We ran HSE06 on hexagonal Gd2O3 (P-3m1, No. 164) and found that its net moment is 2.8 μB/atom. When the neutral point defect V_Sb in SnCsSb (C2/m, No. 12) (36-atom supercell) is calculated with r²SCAN, the density of states within about 0.4 eV of the Fermi level is 0.180 states/eV per atom. When Pb substituting for Cu in CuAu-ordered CuAlSe2 (P-4m2) (1 in 8) is calculated with r2SCAN+D3(BJ), the substitution energy is 1.8 eV. We ran MEAM (force field) on CoPt4 (R-3m) and found that its shear modulus (Hill average) is 72.68 GPa, its Young's modulus (Hill average) is 200.2 GPa, its elastic constant C11 is 384.2 GPa, its elastic constant C12 is 223.5 GPa, its elastic constant C13 is 215.4 GPa and its elastic constant C33 is 375.5 GPa.